First-principles data

According to LDA+U, GdGa3O6 [R3] has a net moment of 0.7 μB per atom.
At the LDA level, Ni3AgN [Pm-3m] (biaxially strained by -3% in the (001) plane) shows a net moment of 0.0 μB per atom.
At the PBEsol level, Ti4PdAg3 [P4/mmm] (lattice fixed to that of Sc4PdAg3) shows a net moment of 0.5 μB per atom.
At the LAK level, Ag2MnSiS3Se [Cm] shows a net moment of 0.6 μB per atom.
At the PBEsol+SOC level, Ir2CrGaO8 [Immm] (remark: doubtful: the run may have ended in a false, metastable or unconverged electronic or spin state) shows a net moment of 0.0 μB per atom.
According to HSE06, VTe2 [P-3m1] has a net moment of 0.5 μB per atom.
At the HSE06 level, Cu2MnGeSe4 [I-42m] shows a net moment of 0.6 μB per atom.
According to PBEsol+SOC, EuOH [R-3m] (-4.5% biaxial strain in the (0001) plane, other dimensions held) has a net moment of 2.0 μB per atom.
At the r2SCAN+SOC level, VCr2S6 [P-31m] shows a net moment of 0.6 μB per atom.
At the HSE06 level, MgFePt2 [P4/mmm] (remark: doubtful: the run may have ended in a false, metastable or unconverged electronic or spin state) shows a net moment of 1.0 μB per atom.
According to PBE0, Fr2MoCuI6 [Fm-3m] (0.5 GPa) (remark: not the ground state) has a net moment of 0.3 μB per atom.
At the HSE06 level, SrCr2C2 [I4/mmm] (biaxially strained by -0.5% in the (001) plane) shows a net moment of 1.0 μB per atom.